First-principles data

| Formula | Case | Theory | Remark | Result |
|---|---|---|---|---|
| ZrSSe/SnS₂ heterobilayer (ZrSSe on top, ordered S-Zr-Se from the bottom) under interlayer sliding from AbC AbC to AbC BcA stacking | stacking notation starts at the bottom, capitals mark anions, common in-plane lattice imposed on the layers | DFT-LDA | not checked against measurements | interlayer shear strength τs out of AbC AbC stacking 522 MPa |
| R-type BN bilayer whose stacking order changes from Ab Bc to Ab Ca as one layer slides over the other | P = 0.5 GPa along the layer normal, ABC notation starting at the bottom, uppercase for anion sites | rev-vdW-DF2 | not checked against measurements | max. interlayer shear stress 304 MPa |
| bilayer of GaSe-type Ga2SSe (Se-Ga-Ga-S from the bottom) on GaS sliding from AbbA BaaB to AbbA CbbC stacking | stacking notation starts at the bottom, capitals mark anions, common in-plane lattice imposed on the layers | DFT-LDA | not checked against measurements | peak interlayer shear stress (out of AbbA BaaB stacking) 290 MPa |